Relaxed structures from a DFT study of the L12 Al3Sc(111) / 7 atomic planes of N-terminated rock-salt TaN(111) / L12 Al3Sc(111) junction

They can include metastable forms and reference structures, such as a clean host or a free molecule. Learned potentials proposed many of the starting structures, and made any amorphous part.

The stack (Al120N52Sc40Ta39), relaxed in r2SCAN under constraints:
251
Lattice="11.4422 0 0 -5.7211 9.9092 0 0 0 43" pbc="T T F"
Al -0.65 1.74 4.73
Al 2.21 1.74 4.73
Al 5.071 1.74 4.73
Al 7.931 1.74 4.73
Sc -2.081 4.218 4.73
Al 0.78 4.218 4.73
Sc 3.641 4.218 4.73
Al 6.501 4.218 4.73
Al -3.511 6.695 4.73
Al -0.65 6.695 4.73
Al 2.21 6.695 4.73
Al 5.071 6.695 4.73
Sc -4.941 9.172 4.73
Al -2.081 9.172 4.73
Sc 0.78 9.172 4.73
Al 3.641 9.172 4.73
Al 2.21 0.089 7.098
Al 5.071 0.089 7.098
Al 7.931 0.089 7.098
Al 10.792 0.089 7.098
Sc 0.78 2.566 7.098
Al 3.641 2.566 7.098
Sc 6.501 2.566 7.098
Al 9.362 2.566 7.098
Al -0.65 5.044 7.098
Al 2.21 5.044 7.098
Al 5.071 5.044 7.098
Al 7.931 5.044 7.098
Sc -2.081 7.521 7.098
Al 0.78 7.521 7.098
Sc 3.641 7.521 7.098
Al 6.501 7.521 7.098
Al 0.779 0.92 9.458
Sc 3.637 0.911 9.5
Al 6.496 0.92 9.465
Sc 9.358 0.907 9.506
Al -0.643 3.387 9.472
Al 2.215 3.392 9.472
Al 5.066 3.392 9.476
Al 7.922 3.386 9.469
Al -2.078 5.867 9.48
Sc 0.78 5.868 9.513
Al 3.638 5.857 9.479
Sc 6.501 5.863 9.511
Al -3.508 8.337 9.468
Al -0.653 8.343 9.472
Al 2.217 8.335 9.467
Al 5.062 8.332 9.462
Al -0.665 1.727 11.845
Al 2.198 1.736 11.847
Al 5.044 1.731 11.85
Sc -2.072 4.185 11.829
Sc -4.972 9.163 11.789
Sc 0.804 9.189 11.812
Al 7.928 1.73 11.851
Al 0.783 4.225 11.866
Sc 3.632 4.208 11.917
Al 6.496 4.2 11.86
Al -3.479 6.682 11.901
Al -0.671 6.726 11.896
Al 2.205 6.686 11.873
Al 5.073 6.665 11.864
Al -2.096 9.133 11.875
Al 3.64 9.171 11.869
Al 2.091 0.006 14.091
Al 4.941 0.123 14.1
Al -0.521 5.159 14.145
Al 6.511 7.395 14.125
Sc 6.46 2.521 14.163
Sc 0.725 2.561 14.16
Al 8.048 4.94 14.202
Sc 3.664 7.489 14.173
Al 0.778 7.724 14.208
Al 7.94 0.105 14.33
Al 9.36 2.493 14.312
Al 5.109 9.904 14.306
Al 3.536 2.519 14.378
Al 2.238 5.05 14.434
Al 5.06 4.953 14.404
Sc -2.091 7.512 14.546
Ta -1.442 4.392 16.614
Ta 0.797 6.545 16.609
Ta 2.659 0.517 16.655
Ta 6.989 5.161 16.667
Ta 6.129 8.203 16.723
Ta -0.02 9.569 16.703
Ta -0.461 1.36 16.797
Ta 7.862 2.02 16.804
Ta 3.075 8.881 16.829
Ta 4.844 2.807 16.862
Ta 1.723 3.577 16.881
Ta 3.897 5.897 16.869
N 7.426 0.241 17.532
N 4.425 0.965 17.472
N 1.328 1.741 17.529
N 9.629 2.606 17.482
N 6.619 3.394 17.518
N 0.297 4.806 17.493
N 5.704 6.444 17.514
N 2.512 7.128 17.537
N 4.815 9.465 17.526
N 3.515 4.078 17.583
Ta -2.222 7.405 17.57
N -3.636 8.789 17.632
N -2.74 5.509 17.652
N -0.321 7.861 17.668
N 6.047 1.467 20.266
N -0.149 2.946 20.286
N 7.356 6.762 20.273
N 8.247 3.716 20.416
N 4.293 7.599 20.448
N 1.159 8.287 20.369
N -1.822 9.038 20.443
N 9.162 0.617 20.504
N 2.982 2.31 20.487
N 5.066 4.485 20.508
N 2.124 5.181 20.548
N -0.969 6.025 20.476
N -5.053 9.763 20.47
Ta 7.273 0.191 21.07
Ta -2.833 5.566 21.14
Ta 5.617 6.284 21.14
Ta 1.204 1.599 21.163
Ta 6.449 3.18 21.181
Ta 0.289 4.586 21.173
Ta 2.456 7.052 21.195
Ta 4.146 0.991 21.296
Ta 9.481 2.406 21.276
Ta -3.553 8.664 21.309
Ta -0.594 7.701 21.443
Ta 4.681 9.253 21.539
Ta 3.402 4.068 21.607
N 2.521 0.422 22.32
N -0.515 1.283 22.534
N 7.67 1.937 22.453
N 4.901 2.583 22.534
N -1.243 4.03 22.534
N 7.018 5.165 22.475
N -2.44 7.239 22.478
N 1.491 3.4 22.558
N 3.89 5.848 22.608
N 0.854 6.779 22.568
N 6.082 7.875 22.627
N 2.958 8.615 22.625
N 0.081 9.666 22.555
Ta -0.091 2.885 23.634
Ta 6.159 1.4 23.729
Ta 7.365 6.628 23.764
Ta 4.313 7.353 23.908
Ta 1.421 8.167 23.968
N 7.355 0.123 24.834
N 4.348 0.858 24.82
N -2.673 5.472 24.926
N -0.412 7.683 24.94
N 3.429 3.791 25.009
N 5.758 6.254 24.961
N 4.647 9.219 24.962
N 1.078 1.551 25.168
N 9.694 2.43 25.181
N 6.531 3.057 25.182
N 0.358 4.438 25.153
N 2.566 7.047 25.232
N -3.518 8.377 25.202
Ta 5.22 4.492 25.543
Ta 9.053 0.581 25.648
Ta 2.985 1.995 25.631
Ta -0.921 5.905 25.623
Ta -1.704 9 25.56
Ta 2.152 5.17 25.664
Ta 8.3 3.739 25.81
Ta -5.01 9.573 25.754
Sc -0.099 2.75 26.689
Sc 2.744 7.556 27.61
Sc 5.65 2.608 27.943
Al 7.061 0.09 27.994
Al 4.118 5.071 28.03
Al 6.965 5.091 28.031
Sc -3.041 7.584 27.982
Al -0.196 7.595 28.003
Al 4.08 0.219 28.09
Al -1.635 4.973 28.129
Al 5.616 7.633 28.076
Al 10.011 0.18 28.161
Al 8.554 2.461 28.213
Al 2.675 2.686 28.224
Al 1.164 5.131 28.168
Al 1.327 0.31 28.279
Al 1.324 8.385 30.343
Al 5.597 0.964 30.379
Al 1.25 3.43 30.446
Al 7.019 3.437 30.407
Al 4.146 3.453 30.404
Al -3.007 5.9 30.418
Al 2.706 5.937 30.374
Al -4.443 8.398 30.446
Al -1.569 8.391 30.385
Al 4.156 8.395 30.378
Al -0.139 0.979 30.483
Al -1.546 3.404 30.456
Sc -0.167 5.928 30.514
Sc 5.579 5.915 30.457
Sc 8.43 0.941 30.563
Sc 2.749 0.961 30.564
Sc 2.721 4.269 32.799
Al 5.576 4.267 32.831
Sc 8.43 4.262 32.816
Al -1.583 6.743 32.836
Al 1.292 6.742 32.835
Al 4.143 6.739 32.828
Al 6.999 6.739 32.833
Sc -0.142 9.216 32.774
Al 2.713 9.193 32.84
Sc 5.575 9.21 32.832
Al 1.29 1.786 32.864
Al 4.159 1.793 32.854
Al 6.997 1.788 32.85
Al 9.861 1.78 32.862
Al -0.145 4.27 32.854
Al -3.005 9.212 32.862
Al 1.283 0.13 35.215
Al 4.143 0.13 35.215
Al 7.004 0.13 35.215
Al 9.864 0.13 35.215
Sc -0.148 2.607 35.215
Al 2.713 2.607 35.215
Sc 5.573 2.607 35.215
Al 8.434 2.607 35.215
Al -1.578 5.084 35.215
Al 1.283 5.084 35.215
Al 4.143 5.084 35.215
Al 7.004 5.084 35.215
Sc -3.008 7.562 35.215
Al -0.148 7.562 35.215
Sc 2.713 7.562 35.215
Al 5.573 7.562 35.215
Al -0.148 0.955 37.583
Sc 2.713 0.955 37.583
Al 5.573 0.955 37.583
Sc 8.434 0.955 37.583
Al -1.578 3.433 37.583
Al 1.283 3.433 37.583
Al 4.143 3.433 37.583
Al 7.004 3.433 37.583
Al -3.008 5.91 37.583
Sc -0.148 5.91 37.583
Al 2.713 5.91 37.583
Sc 5.573 5.91 37.583
Al -4.439 8.387 37.583
Al -1.578 8.387 37.583
Al 1.283 8.387 37.583
Al 4.143 8.387 37.583

The stack (Al114N52Sc38Ta39), relaxed in r2SCAN under constraints:
243
Lattice="11.4422 0 0 -5.7211 9.9092 0 0 0 43" pbc="T T F"
Sc 0.443 2.083 6.5
Al 3.303 2.083 6.5
Sc 6.164 2.083 6.5
Al 9.024 2.083 6.5
Al -0.988 4.561 6.5
Al 1.873 4.561 6.5
Al 4.733 4.561 6.5
Al 7.594 4.561 6.5
Sc -2.418 7.038 6.5
Al 0.443 7.038 6.5
Sc 3.303 7.038 6.5
Al 6.164 7.038 6.5
Al -3.848 9.515 6.5
Al -0.988 9.515 6.5
Al 1.873 9.515 6.5
Al 4.733 9.515 6.5
Al 0.443 0.432 8.868
Sc 3.303 0.432 8.868
Al 6.164 0.432 8.868
Sc 9.024 0.432 8.868
Al -0.988 2.909 8.868
Al 1.873 2.909 8.868
Al 4.733 2.909 8.868
Al 7.594 2.909 8.868
Al -2.418 5.387 8.868
Sc 0.443 5.387 8.868
Al 3.303 5.387 8.868
Sc 6.164 5.387 8.868
Al -3.848 7.864 8.868
Al -0.988 7.864 8.868
Al 1.873 7.864 8.868
Al 4.733 7.864 8.868
Al 1.897 1.247 11.224
Al 4.728 1.263 11.242
Al 7.582 1.277 11.193
Al 10.46 1.252 11.183
Al 6.168 3.781 11.249
Sc 9.026 3.769 11.221
Al 0.435 3.745 11.256
Sc 3.297 3.755 11.275
Al -0.976 6.216 11.269
Al 1.861 6.216 11.258
Al 4.734 6.22 11.255
Al 7.605 6.219 11.273
Al -2.401 8.706 11.26
Sc 0.449 8.693 11.345
Al 3.302 8.716 11.254
Sc 6.17 8.696 11.323
Al 9.037 2.049 13.341
Al 3.305 2.072 13.532
Sc 0.433 1.974 13.564
Sc 6.17 2.168 13.596
Sc 3.272 7.034 13.607
Sc -2.354 7.065 13.648
Al 1.802 4.49 13.682
Al 4.684 4.572 13.733
Al 6.185 6.962 13.675
Al -3.785 9.503 13.671
Al 4.668 9.507 13.747
Al -0.941 9.559 13.717
Al 1.933 9.64 13.691
Al -1.023 4.494 13.807
Al 7.663 4.573 13.8
Al 0.445 6.985 13.831
Al 0.458 0.291 15.907
Al 6.297 0.767 15.921
Al 0.525 3.178 15.894
Al 2.968 5.472 15.851
Al -3.848 7.653 15.931
Al 4.792 7.724 15.852
Al 1.948 8.154 15.854
Sc 3.331 0.564 16.049
Al 5.92 3.619 15.971
Sc 9.038 1.963 16.118
Al -0.82 7.72 16.223
Sc -2.307 5.338 16.447
N 3.486 1.948 17.616
N 8.755 3.606 17.594
N 2.737 5.174 17.649
N -0.609 6.109 17.584
N -3.596 6.718 17.609
N -1.329 8.941 17.625
N -4.377 9.858 17.582
N 9.672 0.722 17.662
N 6.741 1.281 17.664
N 0.449 3.112 17.73
N 5.72 4.296 17.697
N 4.897 7.584 17.691
N 1.803 8.353 17.688
Ta 2.378 3.31 18.517
Ta -0.028 1.24 18.824
Ta 5.271 2.385 18.825
Ta 4.491 5.759 18.837
Ta 1.612 6.58 18.826
Ta 3.591 8.833 18.835
Ta 3.087 0.242 18.886
Ta 8.327 1.939 18.897
Ta -0.943 4.29 18.872
Ta 7.395 4.948 18.873
Ta -1.852 7.232 18.932
Ta 6.624 8.017 18.866
Ta 0.448 9.465 18.89
N 9.559 0.837 20.223
N 3.631 1.847 20.213
N -4.311 9.771 20.192
N 6.504 1.25 20.262
N -0.029 3.006 20.295
N 8.668 3.763 20.269
N 5.757 4.924 20.346
N 2.861 5.615 20.277
N -0.858 5.839 20.332
N -3.583 6.821 20.34
N 4.897 7.594 20.285
N 1.94 8.325 20.263
N -1.37 8.954 20.299
Ta 1.652 1.91 21.039
Ta 3.903 3.857 21.018
Ta 1.009 4.805 21.002
Ta 6.716 3.216 21.123
Ta 0.11 7.546 21.106
Ta 5.292 9.506 21.152
Ta 7.889 0.154 21.5
Ta 9.937 2.532 21.645
Ta 4.699 0.679 21.715
Ta -2.408 5.516 21.662
Ta 6.161 6.469 21.792
Ta 3.313 7.037 21.766
Ta -3.037 8.516 21.801
N 2.695 0.701 22.446
N -0.037 1.303 22.538
N 2.134 3.503 22.471
N 4.335 5.318 22.481
N 6.385 8.516 22.543
N 8.113 1.99 22.636
N 5.199 2.651 22.557
N 7.28 4.769 22.647
N 1.328 6.426 22.55
N 3.607 8.988 22.648
N 0.521 9.397 22.638
N -0.854 4.288 22.654
N -1.514 7.187 22.652
Ta 3.449 2.198 23.876
Ta 0.425 2.987 23.925
Ta 2.66 5.186 23.938
Ta 1.31 0.049 23.969
Ta 9.655 0.753 24.025
Ta 6.575 1.441 24.01
Ta 8.754 3.698 23.973
Ta 5.618 4.443 23.959
Ta -0.326 5.955 24.008
Ta -3.362 6.597 24.039
Ta 1.836 8.254 24.024
Ta -1.07 8.866 24.011
Ta 5.011 7.805 24.073
N 4.444 5.808 25.049
N -0.059 1.253 25.125
N 1.447 6.495 25.136
N -4.657 8.112 25.123
N 3.109 0.399 25.167
N 8.306 1.991 25.189
N 5.126 2.686 25.202
N 2.101 3.381 25.248
N 7.426 4.91 25.216
N 3.497 8.871 25.209
N 0.538 9.631 25.208
N -1.67 7.21 25.28
N -0.9 4.228 25.4
Sc -3.04 8.539 26.366
Sc 3.251 2.014 26.65
Al 0.591 3.59 26.685
Sc 8.985 3.134 26.808
Al -1.244 6.019 26.762
Al 6.33 0.379 26.929
Al -0.028 0.827 26.904
Al 5.92 3.186 26.865
Al 4.505 5.847 26.895
Al 7.335 5.634 26.963
Al 1.652 6.225 26.952
Al 3.365 8.535 27
Al 1.799 4.352 29.033
Al 6.024 6.858 29.017
Al -1.215 9.266 28.992
Al 4.571 4.241 29.065
Al 0.247 6.853 29.121
Al -3.968 9.317 29.117
Al 1.752 9.262 29.146
Sc 0.358 1.948 29.235
Al 7.489 4.182 29.196
Al -1.116 4.304 29.179
Sc -2.605 6.726 29.173
Sc 3.187 6.824 29.21
Al 4.675 9.323 29.163
Sc 6.015 1.775 29.255
Al 8.919 1.814 29.332
Al 3.173 1.871 29.442
Sc 0.325 5.133 31.503
Sc 6.032 5.128 31.491
Al 6.027 0.14 31.586
Al 0.328 0.175 31.575
Sc 3.178 0.156 31.611
Sc 8.901 0.156 31.571
Al 4.608 2.649 31.629
Al 7.471 2.642 31.614
Al -1.121 2.666 31.603
Al 1.753 2.668 31.636
Al -2.549 5.111 31.566
Al 3.18 5.113 31.559
Al -3.982 7.606 31.557
Al -1.124 7.606 31.552
Al 1.74 7.605 31.577
Al 4.615 7.606 31.576
Al 1.748 1.006 33.963
Al 4.608 1.006 33.963
Al 7.469 1.006 33.963
Al 10.33 1.006 33.963
Al 0.318 3.483 33.963
Sc 3.178 3.483 33.963
Al 6.039 3.483 33.963
Sc 8.899 3.483 33.963
Al -1.113 5.96 33.963
Al 1.748 5.96 33.963
Al 4.608 5.96 33.963
Al 7.469 5.96 33.963
Al -2.543 8.438 33.963
Sc 0.318 8.438 33.963
Al 3.178 8.438 33.963
Sc 6.039 8.438 33.963
Sc 0.318 1.832 36.331
Al 3.178 1.832 36.331
Sc 6.039 1.832 36.331
Al 8.899 1.832 36.331
Al -1.113 4.309 36.331
Al 1.748 4.309 36.331
Al 4.608 4.309 36.331
Al 7.469 4.309 36.331
Sc -2.543 6.786 36.331
Al 0.318 6.786 36.331
Sc 3.178 6.786 36.331
Al 6.039 6.786 36.331
Al -3.973 9.263 36.331
Al -1.113 9.263 36.331
Al 1.748 9.263 36.331
Al 4.608 9.263 36.331

The stack (Al114N52Sc38Ta39), relaxed in r2SCAN under constraints:
243
Lattice="11.4422 0 0 -5.7211 9.9092 0 0 0 43" pbc="T T F"
Al 1.543 1.575 5.377
Sc 4.403 1.575 5.377
Al 7.264 1.575 5.377
Sc 10.124 1.575 5.377
Al 0.113 4.053 5.377
Al 2.973 4.053 5.377
Al 5.834 4.053 5.377
Al 8.694 4.053 5.377
Al -1.318 6.53 5.377
Sc 1.543 6.53 5.377
Al 4.403 6.53 5.377
Sc 7.264 6.53 5.377
Al -2.748 9.007 5.377
Al 0.113 9.007 5.377
Al 2.973 9.007 5.377
Al 5.834 9.007 5.377
Al 0.113 2.401 7.745
Al 2.973 2.401 7.745
Al 5.834 2.401 7.745
Al 8.694 2.401 7.745
Sc -1.318 4.878 7.745
Al 1.543 4.878 7.745
Sc 4.403 4.878 7.745
Al 7.264 4.878 7.745
Al -2.748 7.356 7.745
Al 0.113 7.356 7.745
Al 2.973 7.356 7.745
Al 5.834 7.356 7.745
Sc -4.178 9.833 7.745
Al -1.318 9.833 7.745
Sc 1.543 9.833 7.745
Al 4.403 9.833 7.745
Al 0.117 0.735 10.15
Al 2.956 0.745 10.139
Al 8.694 0.742 10.128
Al 5.83 0.766 10.111
Al -1.315 3.205 10.1
Al 4.396 3.248 10.137
Sc 7.247 3.243 10.062
Al -2.728 5.702 10.079
Al 0.096 5.695 10.127
Al 2.963 5.698 10.118
Al 5.826 5.691 10.12
Al -4.176 8.196 10.113
Al 1.545 8.201 10.133
Sc 1.539 3.228 10.193
Sc -1.304 8.186 10.219
Sc 4.393 8.168 10.178
Al 8.722 4.036 12.31
Al 7.29 1.637 12.382
Sc 7.34 6.512 12.433
Al 1.533 1.544 12.526
Sc 4.383 1.611 12.493
Sc 1.525 6.533 12.465
Al 4.437 6.465 12.527
Al 5.849 8.949 12.483
Sc 10.145 1.515 12.576
Al 0.032 4.007 12.594
Al -2.761 9.002 12.557
Al 0.18 9.132 12.611
Al 5.898 4.026 12.693
Al 2.973 4.058 12.661
Al -1.301 6.475 12.653
Al 2.976 8.994 12.678
Al 1.265 4.905 14.704
Al 6.04 6.284 14.699
Al 3.067 7.103 14.724
Al 0.126 7.556 14.723
Al 4.328 0.045 14.802
Al 9.786 0.032 15.032
Al 0.095 2.359 14.964
Al 3.254 2.613 14.997
Al -2.725 6.998 14.967
Sc -4.292 9.704 14.972
Sc 6.79 1.312 15.132
Sc 8.922 3.764 15.14
N 1.812 1.784 16.165
N 8.208 0.142 16.277
N 7.24 3.078 16.263
N -2.22 5.509 16.332
N 5.093 0.748 16.438
N 3.993 3.746 16.377
N -3.083 8.321 16.395
N 5.345 9.282 16.369
N -1.151 2.564 16.47
N 0.953 4.71 16.541
N 6.11 6.168 16.527
N 3.164 6.929 16.574
N 0.142 7.733 16.591
Ta 4.424 5.416 17.438
Ta 3.04 0.332 17.508
Ta 5.545 2.649 17.516
Ta 7.407 4.789 17.542
Ta 6.632 8.12 17.511
Ta 0.316 1.144 17.594
Ta 8.532 1.825 17.639
Ta -0.875 4.366 17.601
Ta 1.384 6.428 17.583
Ta 0.769 9.518 17.559
Ta 2.271 3.398 17.701
Ta -1.658 7.077 17.683
Ta 3.546 8.792 17.678
N -3.642 6.643 18.739
N 9.964 0.791 18.769
N 3.778 1.96 18.766
N 2.768 5.32 18.837
N 4.945 7.404 18.816
N -1.272 9.001 18.814
N 6.671 1.26 18.881
N 0.389 2.963 18.875
N 8.934 3.706 18.856
N 5.643 4.452 18.875
N 1.839 8.162 18.948
N -4.311 9.568 18.92
N -0.18 5.907 18.967
Ta 1.833 1.533 19.842
Ta 7.091 3.146 19.864
Ta 3.831 3.783 19.944
Ta 8.212 0.103 20.025
Ta -2.081 5.602 19.969
Ta -0.008 7.741 20.028
Ta 5.178 9.255 20.025
Ta 1.172 4.572 20.102
Ta -2.975 8.235 20.144
Ta 6.213 6.193 20.169
Ta 3.278 7.07 20.206
Ta 4.924 0.785 20.279
Ta -1.225 2.369 20.303
N 5.366 2.7 21.243
N 4.418 5.538 21.195
N 6.598 8.006 21.199
N 0.712 9.427 21.239
N 3.079 0.206 21.272
N 0.204 1.003 21.304
N 8.278 1.903 21.297
N 2.277 3.106 21.305
N -0.834 4.247 21.253
N 7.633 4.848 21.294
N 1.406 6.455 21.298
N -1.47 7.179 21.441
N 3.674 8.896 21.463
Ta -3.398 6.754 22.446
Ta 4.942 7.364 22.447
Ta 3.62 2.037 22.497
Ta 0.524 2.915 22.468
Ta 5.747 4.457 22.504
Ta 2.757 5.037 22.455
Ta 9.789 0.806 22.617
Ta 6.55 1.26 22.575
Ta -0.25 5.748 22.631
Ta 1.964 8.21 22.555
Ta -1.08 9.057 22.576
Ta -4.251 9.495 22.591
Ta 9.015 3.512 22.686
N 1.847 1.402 23.648
N 7.026 3.175 23.644
N 6.274 6.136 23.579
N 3.186 6.874 23.581
N 0.238 7.68 23.596
N 5.41 9.189 23.614
N 8.022 0.115 23.679
N -1.981 5.512 23.73
N 3.936 3.804 23.759
N 1.09 4.606 23.804
N -2.859 8.344 23.807
N 4.894 0.845 23.872
N -0.931 2.276 23.93
Sc 3.205 0.192 24.998
Sc 5.311 2.66 24.972
Al 0.555 1.592 25.107
Al 2.365 3.874 25.107
Sc -0.74 4.13 25.106
Al -2.325 6.848 25.149
Al 7.859 3.64 25.335
Al 7.908 0.753 25.416
Al 6.253 6.234 25.429
Al 3.302 6.69 25.423
Al 0.314 7.628 25.43
Al 5.079 8.858 25.403
Al 0.42 9.72 27.44
Sc 1.923 2.356 27.54
Al 6.19 4.633 27.507
Al 3.376 4.795 27.462
Al -3.778 7.282 27.474
Al -5.133 9.787 27.503
Al -0.92 2.318 27.601
Al -2.339 4.75 27.553
Al 1.919 7.286 27.615
Al 3.426 9.702 27.568
Al 4.755 2.239 27.732
Sc 7.647 2.218 27.691
Al 0.496 4.809 27.673
Sc -0.984 7.238 27.696
Sc 4.845 7.244 27.668
Al -2.389 9.718 27.82
Sc 7.661 5.579 29.907
Al 7.686 0.601 30.022
Sc 10.546 0.631 29.957
Al 1.953 0.655 30.032
Al 0.517 3.122 29.984
Al 3.383 3.115 30
Al 6.238 3.095 30.039
Al 9.125 3.113 30.001
Al -0.913 5.567 30.029
Sc 1.962 5.593 29.97
Al 4.814 5.565 30.003
Al 0.533 8.065 30.019
Al 3.399 8.064 30.02
Al 6.265 8.072 30.009
Sc 4.838 0.614 30.05
Al -2.351 8.06 30.057
Al 0.522 1.455 32.392
Al 3.382 1.455 32.392
Al 6.243 1.455 32.392
Al 9.103 1.455 32.392
Sc -0.909 3.932 32.392
Al 1.952 3.932 32.392
Sc 4.813 3.932 32.392
Al 7.673 3.932 32.392
Al -2.339 6.41 32.392
Al 0.522 6.41 32.392
Al 3.382 6.41 32.392
Al 6.243 6.41 32.392
Sc -3.769 8.887 32.392
Al -0.909 8.887 32.392
Sc 1.952 8.887 32.392
Al 4.813 8.887 32.392
Al -0.909 2.281 34.76
Sc 1.952 2.281 34.76
Al 4.813 2.281 34.76
Sc 7.673 2.281 34.76
Al -2.339 4.758 34.76
Al 0.522 4.758 34.76
Al 3.382 4.758 34.76
Al 6.243 4.758 34.76
Al -3.769 7.235 34.76
Sc -0.909 7.235 34.76
Al 1.952 7.235 34.76
Sc 4.813 7.235 34.76
Al -5.199 9.713 34.76
Al -2.339 9.713 34.76
Al 0.522 9.713 34.76
Al 3.382 9.713 34.76
